DFT results

formula & space group & system & method & result \\
\hline
Y$_{3}$La$_{5}$S$_{8}$ & R$\bar{3}$m & neutral Y-on-La antisite defect (Y$_{\mathrm{La}}$) (site 1 of 3), supercell size: 32 atoms, reference: pure elements & DFT (PBEsol) & E$_{form}$ 0.06 eV \\
CuAuZr & I4mm & - & r²SCAN+SOC & D(E) averaged from about 0.2 eV below to about 0.2 eV above E$_{F}$ 0.529 states/eV per atom; mean Fermi velocity ⟨v$_{F}$⟩ 2.236 10⁵ m/s \\
AuPtTi & I4mm & (110) facet, 4.7 Å slab & DFT-LDA & D(E) averaged from about 0.2 eV below to about 0.2 eV above E$_{F}$ 0.802 states/eV per atom \\
rhombohedral BiBaO$_{3}$ & - & Lu incorporated on the Ba sublattice (Lu$_{\mathrm{Ba}}$), 1 out of 6 & optPBE-vdW & D(E) averaged from about 0.4 eV below to about 0.4 eV above E$_{F}$ 0.115 states/eV per atom \\
tusionite (MnB$_{2}$SnO$_{6}$) & - & neutral Sn vacancy (V$_{\mathrm{Sn}}$), 40-atom simulation cell & mTASK & total magnetic moment per cell 16 μB; max. atomic spin moment m$_{s}$ 4.249 μB \\
WCaSrO$_{5}$ & P1 & - & hybrid DFT (HSE06) & computed band-gap energy 4.72 eV \\
VRh2 & Pnma & (100) surface, 10.3 Å film & DFT (r2SCAN) & computed band-gap energy 0.00 eV \\
Au$_{2}$RhNb$_{2}$ & Immm & neutral Nb-on-Au antisite defect (Nb$_{\mathrm{Au}}$), 35-atom simulation cell & N12 & D(E) averaged from about 0.4 eV below to about 0.4 eV above E$_{F}$ 0.761 states/eV per atom \\
Sn$_{2}$AgPdLa & P4/nmm & (100) facet, 9.1 Å slab & hybrid DFT (HSE06) & D(E) averaged from about 0.2 eV below to about 0.2 eV above E$_{F}$ 0.545 states/eV per atom \\
Pt$_{4}$CoFe$_{3}$ & P4/mmm & (110) facet, 3.8 Å slab & WC & E$_{vac}$ − E$_{F}$ 4.83 eV \\
Ir$_{3}$Mg$_{2}$Sb & - & thin film exposing the (10$\bar{1}$0) face, ~8 Å thick, indexed on the ordered crystal's axes, outermost Mg replaced by In & hybrid DFT (HSE06) & computed band-gap energy 0.00 eV \\
PtV2Te6 & C2/m & sheet, 1 layer & r²SCAN+D3(BJ) & net magnetization 0.33 μ_B/atom \\